Q: What does r2SCAN+rVV10 give for SiGe(110) with a Nb3Al2C(110) overlayer?
A: The minimum atom–atom distance between film and substrate is 2.48 Å and the interface dipole potential is -0.92 eV.

Q: What does r2SCAN+rVV10 give for SnTe(111) with a Ti5Al2C3(0001) overlayer?
A: The minimum atom–atom distance between film and substrate is 2.69 Å and the interface dipole potential is 1.11 eV.

Task: estimate the r2SCAN+rVV10 result for RuS2(100) with a Mo(110) overlayer.
Answer: minimum atom–atom distance between film and substrate 2.37 Å and interface dipole potential 0.23 eV

Task: estimate the r2SCAN+rVV10 result for AlSb(110) with a K(110) overlayer.
Answer: minimum atom–atom distance between film and substrate 3.37 Å and interface dipole potential -2.15 eV

Task: estimate the r2SCAN+rVV10 result for R-3m TlSbTe2(0001) on P41212 SiO2(101).
Answer: minimum atom–atom distance between film and substrate 2.33 Å and interface dipole potential -3.11 eV

Task: estimate the r2SCAN+rVV10 result for FeF2(101) with a RuO2(101) overlayer.
Answer: minimum atom–atom distance between film and substrate 1.86 Å and interface dipole potential 0.97 eV

Q: What does r2SCAN+rVV10 give for Fm-3m Au(110) on Fd-3m MgAl2O4(110)?
A: The minimum atom–atom distance between film and substrate is 2.21 Å and the interface dipole potential is 0.35 eV.

Q: What does r2SCAN+rVV10 give for SrBi2Ta2O9(100) with a Ca3WO6(001) overlayer?
A: The minimum atom–atom distance between film and substrate is 2.11 Å and the interface dipole potential is -2.92 eV.

Q: What does r2SCAN+rVV10 give for Fm-3m HfN(100) on Pmc21 AlInN2(010) [wurtzite (10-10)]?
A: The minimum atom–atom distance between film and substrate is 2.08 Å and the interface dipole potential is -1.73 eV.

Task: estimate the r2SCAN+rVV10 result for Lu2O3(100) with a Bi(01-12) overlayer.
Answer: minimum atom–atom distance between film and substrate 2.12 Å and interface dipole potential 1.63 eV

Q: What does r2SCAN+rVV10 give for Pnma SrRuO3(010) on Cm InGa3N4(010) [wurtzite (11-20)]?
A: The minimum atom–atom distance between film and substrate is 1.97 Å and the interface dipole potential is -0.03 eV.

Task: estimate the r2SCAN+rVV10 result for Fd-3m HfW2(111) on R-3 CrBr3(0001).
Answer: minimum atom–atom distance between film and substrate 2.69 Å and interface dipole potential -1.87 eV

Task: estimate the r2SCAN+rVV10 result for cubic CdSe(110) with a monoclinic MoTe2(001) overlayer.
Answer: minimum atom–atom distance between film and substrate 3.61 Å and interface dipole potential -0.18 eV

Task: estimate the r2SCAN+rVV10 result for AgInTe2(110) with a Pd(110) overlayer.
Answer: minimum atom–atom distance between film and substrate 2.52 Å and interface dipole potential 0.23 eV

Q: What does r2SCAN+rVV10 give for InAs(110) with a TaAs(101) overlayer?
A: The minimum atom–atom distance between film and substrate is 2.61 Å and the interface dipole potential is 0.24 eV.

Task: estimate the r2SCAN+rVV10 result for Cmcm ScSi(111) on I41/amd ZrSiO4(110).
Answer: minimum atom–atom distance between film and substrate 1.85 Å and interface dipole potential 0.03 eV

Q: What does r2SCAN+rVV10 give for TlF(100) with a Ti6O(10-11) overlayer?
A: The minimum atom–atom distance between film and substrate is 1.84 Å and the interface dipole potential is -0.03 eV.

Q: What does r2SCAN+rVV10 give for CuGaSe2(101) with a TaB2(10-11) overlayer?
A: The minimum atom–atom distance between film and substrate is 1.98 Å and the interface dipole potential is -0.16 eV.

Task: estimate the r2SCAN+rVV10 result for SnNb2O6(100) with a TiAl3(112) overlayer.
Answer: minimum atom–atom distance between film and substrate 2.68 Å and interface dipole potential 0.20 eV

Task: estimate the r2SCAN+rVV10 result for Fm-3m Th(100) on P4/nmm PrOBr(001).
Answer: minimum atom–atom distance between film and substrate 3.07 Å and interface dipole potential -0.01 eV

Q: What does r2SCAN+rVV10 give for InN(10-10) with a body-centered cubic W(110) overlayer?
A: The minimum atom–atom distance between film and substrate is 1.94 Å and the interface dipole potential is 0.31 eV.

Q: What does r2SCAN+rVV10 give for I4/mmm In(001) on R3m Ga3PO7(11-20)?
A: The minimum atom–atom distance between film and substrate is 2.15 Å.

Q: What does r2SCAN+rVV10 give for Fd-3m C(111) on Pnma GeSe(100)?
A: The minimum atom–atom distance between film and substrate is 2.04 Å.

Task: estimate the r2SCAN+rVV10 result for hexagonal MoTe2(0001) with a NbRh3(111) overlayer.
Answer: minimum atom–atom distance between film and substrate 2.58 Å and interface dipole potential 0.74 eV

Q: What does r2SCAN+rVV10 give for P63/mmc Cd(0001) on P-3m1 HfS2(0001)?
A: The minimum atom–atom distance between film and substrate is 2.90 Å and the interface dipole potential is -1.26 eV.

Task: estimate the r2SCAN+rVV10 result for RbGeI3(110) with an In(101) overlayer.
Answer: minimum atom–atom distance between film and substrate 2.83 Å and interface dipole potential -0.58 eV

Q: What does r2SCAN+rVV10 give for ZnGeO3(0001) with an YSi(010) overlayer?
A: The minimum atom–atom distance between film and substrate is 2.37 Å and the interface dipole potential is -0.52 eV.

Q: What does r2SCAN+rVV10 give for B4C(010) with a Hf(10-11) overlayer?
A: The minimum atom–atom distance between film and substrate is 2.21 Å and the interface dipole potential is -0.64 eV.

Q: What does r2SCAN+rVV10 give for CaSc2O4(001) with a LiGa(100) overlayer?
A: The minimum atom–atom distance between film and substrate is 1.80 Å and the interface dipole potential is 0.73 eV.

Task: estimate the r2SCAN+rVV10 result for Cu2ZnGeSe4(001) with an YPt3(100) overlayer.
Answer: minimum atom–atom distance between film and substrate 2.42 Å and interface dipole potential -0.77 eV

Q: What does r2SCAN+rVV10 give for Pnnm Ti2Se(010) on P63mc InN(10-10)?
A: The minimum atom–atom distance between film and substrate is 1.93 Å and the interface dipole potential is -0.77 eV.

Task: estimate the r2SCAN+rVV10 result for P4/mbm YB4(110) on P63mc AlN(10-10).
Answer: minimum atom–atom distance between film and substrate 1.53 Å and interface dipole potential 0.55 eV